Computed values

## FePd₂Zn [P4/mmm, tetragonal]
HSE results
calculated band gap: 0.0 eV

## KBaIrH₆ [F-43m, cubic]
r²SCAN results
enthalpy of formation: -0.6 eV per atom

## Ni₂PtCu₃ [R-3m, rhombohedral]
r²SCAN results
EFG Vzz (Cu): 2.28 ×10²¹ V/m²
EFG asymmetry parameter η at the Cu site: 0.74
magnitude of e²qQ/h at the Cu site: 12.1 MHz
maximum copper nuclear quadrupole resonance (NQR) frequency: 6.60 MHz

## AgCdFeF6 [P42nm]
r2SCAN+U shifted to the HSE06 gap results
n∞: 1.61
ion-clamped dielectric constant: 2.58
refractive index at 589 nm: 1.64
optical anisotropy Δn in the long-wavelength limit: 0.009
optical birefringence at 589 nm: 0.005
Abbe value: 18

## SrAg₅Te₄ [Immm, orthorhombic]
r2SCAN+rVV10 results
mean atoms-in-molecules (AIM) basin volume for Ag: 22.9 Å³
mean atoms-in-molecules (AIM) basin volume for Sr: 19.8 Å³
mean atoms-in-molecules (AIM) basin volume for Te: 35.1 Å³

## Pt₂AlCrO₈ [Immm, orthorhombic]
r²SCAN results
magnetization: 0.12 T
spin polarization at EF: 62 %

## yaroshevskite (Cu₉V₄O₁₈Cl₂)
r2SCAN shifted to the HSE06 gap results
calculated absorption onset relative to the band gap: 0.03 eV
direct-transition absorption onset at α = 10 × 10⁴ cm⁻¹: 3.48 eV
direct contribution to the absorption coefficient at 589 nm: 0.00 per μm
theoretical maximum power conversion efficiency of a 0.5 μm thick solar cell from direct absorption: 7.4 %

## (NH4)2Cd3(SO4)3(OH)2·2H2O [Cmc21]
r2SCAN+rVV10 results
n(S 3p) per atom summed over filled states: 1.2
VBM-referenced center of mass of the occupied S 3p partial DOS: -6.06 eV
n(O 2p) per atom summed over filled states: 5.0
VBM-referenced center of mass of the occupied O 2p partial DOS: -2.99 eV

## Sc8C3ON3 [R-3m]
r²SCAN results
σ_abs/V for a small spherical nanoparticle in water at λ = 400–700 nm: 18 μm²/μm³
σ_abs/V for a small spherical nanoparticle in water at λ = 700–1350 nm: 9.9 μm²/μm³

## Cu₅AgAl₂ [Pbam, orthorhombic]
r²SCAN results
real part of the dielectric function at 633 nm: -7.8
ε2 at 633 nm: 2.9

## Ba₂CaPt₉ [R-3m, rhombohedral]
r²SCAN results
plasma frequency: 2.98 eV
rms Fermi velocity ⟨v_F²⟩^(1/2): 3.29 ×10⁵ m/s
ρλ: 21.4 ×10⁻¹⁶ Ω m²
lowest plasma frequency ωp: 2.29 eV
Drude plasma energy (maximum over directions): 3.27 eV
ρ × λ (best axis): 19.0 ×10⁻¹⁶ Ω m²

## Na₂AgPuBr₆ [P2₁/c, monoclinic]
r2SCAN+U results
net spin moment: 0.5 μB/atom

## La2Ir4AlSn3 [P-4m2]
r²SCAN results
ε″ (interband, 3 eV): 12
ε″ (interband, 5 eV): 7.8

## Ag2AlF6 [P21/c]
r²SCAN results
n(Ag 4d) per atom summed over filled states: 9.6
centroid of the occupied Ag 4d PDOS (EF = 0): -1.70 eV
n(Al 3p) per atom summed over filled states: 0.5
centroid of the occupied Al 3p PDOS (EF = 0): -5.15 eV
n(F 2p) per atom summed over filled states: 5.7
centroid of the occupied F 2p PDOS (EF = 0): -4.02 eV

## Ag₂PdRuF₈ [P-1, triclinic]
r²SCAN results
average volume per atom: 15 Å3/atom

## NaTlBr3 [C2/c]
r2SCAN+rVV10 results
average volume per atom: 32 Å3/atom

## PdTeO₄ [P2₁/c, monoclinic]
r2SCAN shifted to the HSE06 gap results
b-axis refractive index at 589 nm: 2.75
index of refraction at 589 nm for light polarized 29° from the c-axis: 2.90
n(589 nm) at 50° from the a axis: 4.09

## Mn₂TiS₆ [P-3m1, trigonal]
r2SCAN+rVV10 results
elastic shear modulus: 27.8 GPa
elastic modulus: 67.7 GPa
ν: 0.22
mass per unit volume: 3.47 g/cm3
bulk modulus B: 29.7 GPa
universal anisotropy index A^U: 4.8

## BaMnPtO₆ [P312, trigonal]
HSE results
calculated band gap: 1.2 eV

## AgMn₃Sn₂S₈ [R3m, rhombohedral]
r²SCAN results
enthalpy of formation: -0.7 eV per atom

## rhombohedral Ni3Se2 [R32]
r²SCAN results
wavelength of the dip in reflectivity: 440 nm
reflectivity at the bottom of the spectral dip: 50 %

## SrTa2O6 [P4/mmm]
r2SCAN + SOC results
spin-orbit-induced spin splitting in the valence band: 0.00 meV
spin-splitting coefficient αVB: 0.00 eV Å
spin splitting of the conduction band: 0.00 meV
conduction-band spin-splitting constant α: 0.00 eV Å

## Cr₂Pd₆Au [Fmmm, orthorhombic]
r²SCAN results
Bader partial charge averaged over Cr sites: 0.97 e
Bader partial charge averaged over Pd sites: -0.25 e
Bader partial charge averaged over Au sites: -0.43 e

## Zr₃Ni₂AuZn₃ [P-62m, hexagonal]
r²SCAN results
L*: 82
redness (a*): -1
CIELAB yellow-blue coordinate b*: 4
C*ab: 4